First-principles data

Task: estimate the vdW-DF-C09 result for Cl substituting for Se (next to 3 Hf) in HfSnSe4 [P-3m1] (1 in 16) (remark: doubtful).
Answer: total spin moment per cell 0.315 Bohr magnetons and largest on-site spin moment 0.063 Bohr magnetons

Q: What does vdW-DF-cx give for antimony substituting for tellurium (site 2 of 3) in Ga4Te3Se [P3m1] (on 1 of 12 sublattice sites) (remark: doubtful)?
A: The total spin moment per cell is 0.453 Bohr magnetons and the largest on-site spin moment is 0.056 Bohr magnetons.

Task: estimate the DFT-LDA result for Zn substituting for Al (site 2 of 3) in GaAlN2 [P3m1] (8.33% Zn) (remark: doubtful: the moment doesn't fit the electron count, so bands are partly filled on this k-mesh).
Answer: total spin moment per cell 0.701 Bohr magnetons and largest on-site spin moment 0.195 Bohr magnetons

Q: What does WC give for neutral titanium on the magnesium site in a sheet of MgTiO3 (magnesium titanium trioxide) (simulation box of 30 atoms)?
A: The total spin moment per cell is 2 Bohr magnetons and the largest on-site spin moment is 0.704 Bohr magnetons.

Q: What does DFT-LDA give for neutral copper on the hafnium site in Cu2ZnHfS4 [I-4] (simulation box of 32 atoms) (remark: doubtful)?
A: The total spin moment per cell is 0.000 Bohr magnetons and the largest on-site spin moment is 0.000 Bohr magnetons.

Task: estimate the PBE+D3(BJ) result for P substituting for S (next to 3 Cd and 1 Mg) in MgCdS2 [P3m1] (1 in 18).
Answer: total spin moment per cell 0.998 Bohr magnetons and largest on-site spin moment 0.220 Bohr magnetons

Q: What does GGA-PBE give for Sb substituting for S in CsCNS [Pnma] (12.5% Sb)?
A: The total spin moment per cell is 1 Bohr magnetons and the largest on-site spin moment is 0.107 Bohr magnetons.

Q: What does r²SCAN give for sulfur substituting for nitrogen (next to 2 Al and 4 Sc) in AlSc4N5 [I4/m] (on 1 of 15 sublattice sites) (remark: doubtful)?
A: The total spin moment per cell is 0.399 Bohr magnetons and the largest on-site spin moment is 0.016 Bohr magnetons.

Q: What does AM05 give for the neutral vanadium vacancy in tetragonal rutile vanadium(IV) oxide (simulation box of 24 atoms) (remark: doubtful)?
A: The total spin moment per cell is 0.613 Bohr magnetons.

Task: estimate the PBE+D3(BJ) result for neutral tin on the selenium site in TiSnS3Se [P3m1] (simulation box of 24 atoms) (remark: doubtful).
Answer: total spin moment per cell 0.273 Bohr magnetons and largest on-site spin moment 0.056 Bohr magnetons

Task: estimate the GGA-PBEsol result for the neutral lanthanum vacancy in lanthanum dititanate pyrochlore (simulation box of 44 atoms) (remark: doubtful: the moment doesn't fit the electron count, so bands are partly filled on this k-mesh).
Answer: total spin moment per cell 2.667 Bohr magnetons and largest on-site spin moment 0.251 Bohr magnetons

Q: What does DFT-LDA give for the neutral arsenic vacancy in Al4P3As [R3m] (simulation box of 32 atoms) (remark: doubtful)?
A: The total spin moment per cell is 0.006 Bohr magnetons and the largest on-site spin moment is 0.001 Bohr magnetons.

Q: What does r²SCAN give for the neutral gallium vacancy (site 2 of 2) in Lu3GaO6 [R-3] (simulation box of 40 atoms)?
A: The total spin moment per cell is 3 Bohr magnetons and the largest on-site spin moment is 0.269 Bohr magnetons.

Task: estimate the GGA-PBE result for the neutral magnesium vacancy in MgZnHf2O6 [R3] (simulation box of 40 atoms).
Answer: total spin moment per cell 2 Bohr magnetons and largest on-site spin moment 0.279 Bohr magnetons

Q: What does PBE+D3(BJ) give for phosphorus substituting for selenium (site 2 of 3) in SnSSe [P3m1] (on 1 of 12 sublattice sites) (remark: doubtful: the moment doesn't fit the electron count, so bands are partly filled on this k-mesh)?
A: The total spin moment per cell is 0.778 Bohr magnetons and the largest on-site spin moment is 0.096 Bohr magnetons.

Task: estimate the PBEsol+D3(BJ) result for nitrogen substituting for oxygen (next to 2 Ga) in InGaO3 [R32] (on 1 of 24 sublattice sites).
Answer: total spin moment per cell 1 Bohr magnetons and largest on-site spin moment 0.651 Bohr magnetons

Q: What does BLYP give for neutral aluminum on the niobium site in AlNbO4 (aluminum orthoniobate) [I-4m2] (simulation box of 30 atoms)?
A: The total spin moment per cell is 1.999 Bohr magnetons and the largest on-site spin moment is 0.516 Bohr magnetons.

Task: estimate the DFT-LDA result for Pb substituting for Sc (site 2 of 3) in InSc3Al2N6 [P3m1] (1 in 9).
Answer: total spin moment per cell 0.987 Bohr magnetons and largest on-site spin moment 0.236 Bohr magnetons

Q: What does GGA-PBEsol give for a neutral F vacancy (site 2 of 5) in Sr3CaHF7 [Amm2] (24-atom cell)?
A: The total spin moment per cell is 1 Bohr magnetons and the largest on-site spin moment is 0.041 Bohr magnetons.

Q: What does DFT-LDA give for the neutral nitrogen vacancy in InAlN2 [I-42d] (simulation box of 32 atoms) (remark: doubtful)?
A: The total spin moment per cell is 0.000 Bohr magnetons and the largest on-site spin moment is 0.000 Bohr magnetons.

Task: estimate the RPBE result for a neutral Hf vacancy in HfTi3O8 [P-4m2] (48-atom cell).
Answer: total spin moment per cell 3.946 Bohr magnetons and largest on-site spin moment 0.739 Bohr magnetons

Q: What does PBE0 give for ruthenium substituting for gallium (site 1 of 3) in InGaP2 [P3m1] (on 1 of 9 sublattice sites) (remark: doubtful)?
A: The total spin moment per cell is 1 Bohr magnetons and the largest on-site spin moment is 0.602 Bohr magnetons.

Task: estimate the PBEsol+D3(BJ) result for neutral interstitial hydrogen in SiO2 (silicon(IV) oxide) [Pna21] (simulation box of 24 atoms).
Answer: total spin moment per cell 1 Bohr magnetons and largest on-site spin moment 0.252 Bohr magnetons

Q: What does r²SCAN give for a neutral La vacancy in KLaTi2O6 [P4/mmm] (40-atom cell) (remark: doubtful)?
A: The total spin moment per cell is 3 Bohr magnetons.